HfPd2In [No. 123], neutral In antisite on the Pd site (In_{Pd}), 32-atom cell; WC; N(E) within ~0.4 eV of E_F 0.444 states/eV per atom
MnCoPd6 [No. 123]; HSE12s; N(E) within ~0.4 eV of E_F 0.484 states/eV per atom; spin polarization P close to the Fermi level -50.62 %; largest local spin magnetic moment μ_spin 4.544 Bohr magnetons
HfCoAl5 [No. 123]; TM; N(E) within ~0.4 eV of E_F 0.348 states/eV per atom
MoPt6Pd [No. 123], neutral Pd antisite on the Mo site (Pd_{Mo}), 32-atom cell; rev-vdW-DF2; N(E) within ~0.4 eV of E_F 1.087 states/eV per atom
Ir2NiO6 [No. 136]; optB88-vdW; N(E) within ~0.4 eV of E_F 0.574 states/eV per atom; spin polarization P close to the Fermi level 17.73 %; largest local spin magnetic moment μ_spin 0.970 Bohr magnetons
Ag2Cu2Al [No. 156]; PBEsol+D3(BJ); N(E) within ~0.4 eV of E_F 0.297 states/eV per atom
Ti3Rh2In3 [No. 189]; DFT (r2SCAN); N(E) within ~0.4 eV of E_F 0.585 states/eV per atom
La9In3O2 [No. 164], Sc incorporated on the In sublattice (Sc_{In}) (site 2 of 2), 1 in 6; r2SCAN+SOC; N(E) within ~0.4 eV of E_F 0.956 states/eV per atom
Sc2ZrAl6 [No. 191], Ta incorporated on the Zr sublattice (Ta_{Zr}), 1 in 6; DFT (PBEsol); N(E) within ~0.4 eV of E_F 0.396 states/eV per atom
URuSn [P31m]; DFT (r2SCAN); N(E) within ~0.4 eV of E_F 0.996 states/eV per atom; spin polarization P close to the Fermi level 45.46 %; largest local spin magnetic moment μ_spin 1.919 Bohr magnetons
Sr2MnCu3As4 [No. 115]; TM (remark: not the ground state); N(E) within ~0.4 eV of E_F 0.302 states/eV per atom; spin polarization P close to the Fermi level -9.17 %; largest local spin magnetic moment μ_spin 3.969 Bohr magnetons
Ca9Ag18Cd2Ga16 [No. 12], far pair; WC; N(E) within ~0.4 eV of E_F 0.479 states/eV per atom